DFT results

fluorite calcium fluoride, argon hopping between interstitial positions, path: the lowest for long-range travel, charge 0 by r2SCAN (remark: not checked against measurements) => migration barrier 1.03 eV, migration volume (positive if pressure raises the barrier) 3.3 Å³, slope of the migration barrier with tensile biaxial strain in the (001) plane (minimum over orientations) -35 meV/%, slope of the migration barrier with tensile biaxial strain in the (001) plane (maximum over orientations) -22 meV/%, slope of the migration barrier with tensile strain under uniaxial stress along [110] (minimum over orientations) -61 meV/%, slope of the migration barrier with tensile strain under uniaxial stress along [110] (maximum over orientations) 49 meV/%